DFT results

Compound  Symmetry  System  Functional  Remark  Result
WMoN2  P3m1  +0.5% biaxial strain in the (0001) plane  DFT (LDA)  -  unit-cell edge length a 2.839 Å; unit cell dimension c 11.31 Å; D_calc 12.95 g cm⁻³; average nearest-neighbour interatomic distance 2.142 Å; shortest N–X distance (X in the first shell) 2.119 Å; longest N–X distance (X = first-shell neighbor) 2.221 Å
InAl₃O₆  Pm  -  DFT (PBE)  -  volume per atom 11.2 Å³ per atom
Gd₂PtIn₈  P4/mmm  -  PBE+U  -  heat of formation -0.43 eV per atom
CdI2-type FeBr2  P-3m1  on the lattice of CoBr2  rev-vdW-DF2  without LO-TO splitting  top zone-centre optical mode 219 cm-1